Simulation summary

At the r2SCAN level, InMoZr2 [P4/mmm] shows a density of states within about 0.2 eV of the Fermi level of 0.549 states/eV per atom, a mean Fermi velocity of 4.150 10⁵ m/s, a Drude plasma energy (mean over directions) of 3.890 eV, a Drude plasma energy (in the basal plane) of 4.157 eV, a Drude plasma energy (along c) of 3.292 eV and a resistivity times mean free path, ρλ (mean over directions) of 16.03 10⁻¹⁶ Ω m².
At the PBEsol level, AcCuSeO6 [P312] (on the lattice of AcCuTeO6) (remark: without LO-TO splitting) shows a highest zone-center phonon frequency of 648 cm-1.
According to HSE06, Se2SnTe2Ti [C2/m] (constrained to the HfSnSe2Te2 lattice) has a density of states within about 0.2 eV of the Fermi level of 0.374 states/eV per atom.
According to LDA, AgI6LiPb2 [R3] (external pressure of 8 GPa) has a theoretical smallest direct gap of 2.225 eV.
According to PBEsol, Fe4PdZr [F-43m] has a formation energy of -0.22 eV/atom.
According to r2SCAN, SSeTe4Zn6 [I222] (remark: without LO-TO splitting) has a highest zone-center phonon frequency of 263 cm-1.
According to MACE-MPA-0 (machine-learned potential), Mn5Rh [P-62m] has an elastic constant C44 of 48.58 GPa, a Poisson's ratio (Hill average) of 0.261, a longitudinal speed of sound in a polycrystal of 4.979 km/s, a transverse speed of sound in a polycrystal of 2.830 km/s and an elastic Debye temperature of 413.6 K.
At the PBEsol level, CsH4K3S4 [R3m] shows a mean electronic relative permittivity of 2.980, a long-wavelength refractive index (mean over directions) of 1.726 and a birefringence (extraordinary less ordinary index) of -0.077.
At the M06-SX level, InAlPAs [Pmm2] shows a theoretical band gap of 1.73 eV.
According to LAK, BrCl3LiRbTl2 [Pm] (remark: doubtful: it includes the strain energy of another functional's geometry) has a formation energy of -1.69 eV/atom.
According to HSE06, Hf2Ir2BiSb [P-4m2] has a formation energy of -0.98 eV/atom.
At the HSE06 level, BrClH2O2PbSr [Cm] (+2% uniaxial deformation along [100]) shows a theoretical band gap of 4.37 eV.
At the LDA level, Al2Ti3Zn [Cmmm] shows a volume of 15.0 Å³/atom.
According to r2SCAN, GeO4Sr2 [I4/mmm] ((001) biaxial strain, ε_∥ = +2%, ε_⊥ = 0) has a lowest optical phonon at the zone centre (negative if imaginary) of 120.0 cm⁻¹, a mean electronic relative permittivity of 3.760, a long-wavelength refractive index (mean over directions) of 1.939 and a birefringence (extraordinary less ordinary index) of -0.017.
According to LDA, RbCa2TaO5 [Immm] has a theoretical smallest direct gap of 3.270 eV.
According to HSEsol+SOC, SiTe2 [P2_1/c] has a theoretical band gap of 1.12 eV.
According to PBEsol, Ge3TaTi2 [P2/m] has a density of states within about 0.2 eV of the Fermi level of 0.728 states/eV per atom, a Drude plasma energy (mean over directions) of 5.158 eV and a resistivity times mean free path, ρλ (mean over directions) of 9.249 10⁻¹⁶ Ω m².
According to r2SCAN+D3(BJ)-ATM, Ga2S2Te2Zn [P1] has a hole mass (harmonic mean over directions) of 0.560 m_e.
At the MACE-MPA-0 (machine-learned potential) level, PdPt6Ti [P4/mmm] (-2% (001) biaxial strain) shows a volume of 15.2 Å³/atom.
According to HSE06, zinc-blende CdSe [F-43m] (-3% biaxial strain in the (111) plane) has a theoretical smallest direct gap of 1.446 eV. In the lab, unstrained CdSe (zincblende, F-43m) shows a band gap of 1.7 eV (300 K).
According to HSE06+D3(BJ), AsSYZn [R-3m] (constrained to the YZnPS lattice) has a lowest optical phonon at the zone centre (negative if imaginary) of 48.82 cm⁻¹.
At the OFR2 level, Ir2Nb3Ta3 [Pmm2] shows a density of states within about 0.2 eV of the Fermi level of 0.509 states/eV per atom.
According to HSE06, Nb2Pd [P4/nmm] (constrained to the V2Pd lattice) has a theoretical band gap of 0.00 eV.
According to PBEsol, BrCl5Cs2Po [I4mm] (+1% (100) biaxial strain) has a volume of 33.7 Å³/atom.